First-principles data

crystal; space group; case; method; result
cubic copper; Fm-3m, cubic; interstitial-substitutional O-S pair (S on the Cu site), 108-site cell, 2.64 Å separation, no common host neighbours, O with 5 Cu neighbours; r2SCAN; "excess relaxation volume of the pair over the two separated defects combined 1.9 Å3; maximum displacement d_max of the host atoms 0.29 Å; net Bader charge of oxygen -1.11 e; shortest O-Cu interatomic distance 1.90 Å; net Bader charge of sulfur -0.70 e; shortest S-Cu interatomic distance 2.25 Å"
cubic aluminium; Fm-3m, cubic; pair of oxygen interstitials, pair at 3.35 Å in a cell of 108 lattice sites, no bridging host atoms, 4 Al in the first shell of each O; r2SCAN; "excess relaxation volume of the pair over the two separated defects combined -0.1 Å3; maximum displacement d_max of the host atoms 0.16 Å; net Bader charge of oxygen -1.86 e; shortest O-Al interatomic distance 1.87 Å"